Cs2Al2Si3O10 (space group No. 43) by r²SCAN -> density 3.35 g cm⁻³, energy relative to competing phases 12 meV atom⁻¹, cohesive energy Ec 6.04 eV/atom
Ge, doped with 10^20.21 cm⁻³ B and 10^15 cm⁻³ C, grown at 450 °C by VASP (PBEsol with hybrid band edges) (remark: an upper limit) -> decimal logarithm of the compensation charge density in cm⁻³ 12
Gd4Ru3Pd (space group No. 229) by r²SCAN -> ΔHf -0.39 eV/atom
BaCdI4 (space group No. 15) by HSE06+D3 -> calculated band gap 3.70 eV
orthorhombic LaGaO3 by r²SCAN -> modulus of rigidity (G) 89 GPa, E 229 GPa
Cr³⁺-doped K2LiAlF6 at 7.5 GPa by our DFT code and PySCF (periodic CASCI) -> ²E level 1.933 eV, ⁴T_2 absorption 2.020 eV, Stokes shift ΔES(⁴T_2) 0.353 eV, optical emission energy 1.667 eV
K2BeO2 (space group No. 14), (1 0 2)-oriented surface by r²SCAN -> surface energy σ 0.40 J/m²
Li2AlON (space group No. 186) by DD-r2SCANH -> calculated band gap 6.85 eV
Pb3ZnGe3Si2O14 (space group No. 150) by r2SCAN+U, scaled to measurement -> Mn²⁺ emission energy (r2SCAN+U) 1.59 eV
InGa(BO3)2 (space group No. 148), (10-14)-oriented surface, against: GaAs by band alignment (HSE06, as a correction to r2SCAN+rVV10) -> ΔEc relative to GaAs (HSE06) 0.42 eV, HSE06 hole injection barrier from GaAs 3.63 eV, lowest carrier injection barrier from GaAs calculated with the HSE06 hybrid functional 0.42 eV
ZnTe containing 10^18.3 P atoms/cm³, grown at 1000 °C and anion richness 0.4 (0 = anion-poor, 1 = anion-rich) by our DFT code (r2SCAN) (remark: in holes, at the solubility limit) -> doping limit in cm⁻³ (log10) 20.26
Hf3Rh4Cd2 (space group No. 139) by r2SCAN+rVV10 -> density 12.55 g cm⁻³, energy relative to competing phases 7 meV atom⁻¹, cohesive energy Ec 5.85 eV/atom, N(EF) 0.45 per eV per atom
RaBaH4 (space group Pmc21), element: H, temperature: 600, vacancies: 2 by PET-MAD corrected by rev-vdW-DF2, by classical dynamics -> log₁₀ D*(H) (value or upper bound, 600 K, 2% H vacancies, MD with a DFT-corrected MLIP) -5.66 cm²/s, log H-ion conductivity (or upper bound) at 600 K with 2% H vacancies -0.50 log₁₀ of S/cm
Rh2Ir2Pd (space group No. 139) by r²SCAN -> net spin moment 0.00 μ_B/atom
Te in 4 µm of silicon, doped to 1e15 cm⁻³ by VASP (PBE, full mesh) -> first level above the VBM 0.518 eV, conduction band edge minus last level energy 0.352 eV, common logarithm of the dark current -16.8 A/cm²
GaAs: GaAs with 3 As removed, in charge state −1, structure c8ab58 by our DFT code (PBEsol) -> E − E_start -0.86 eV
MgPdPt (space group No. 62) by r²SCAN -> net spin moment 0.00 μ_B/atom
Na3TaI2F6 (space group No. 2) by r2SCAN+rVV10 -> net spin moment 0.00 μ_B/atom
TiGeSe (space group P4/nmm), (001) surface by r2SCAN+rVV10 -> surface energy σ 0.49 J/m²
PbBr2 (space group No. 164), (10-13)-oriented surface by r2SCAN+rVV10 (remark: perhaps lowered by a distortion) -> surface energy σ 0.18 J/m²
CaGaAlO4 (space group P21/m) by r²SCAN -> ΔHf -2.87 eV/atom
BaPt5 (space group No. 191), (21-31)-oriented surface by r²SCAN -> surface energy σ 1.51 J/m²
SiC: 4H-SiC with 3 C added, in charge state +1, structure 2cd7c0 by our DFT code (PBEsol) -> E − E_start -1.82 eV
LiInGeO4 (space group No. 91) by r2SCAN+rVV10 -> net spin moment 0.00 μ_B/atom